Hg3CdSTe3 [No. 25] by PET-OMAD-S (machine-learned potential) → average volume per atom 32.0 Å³ per atom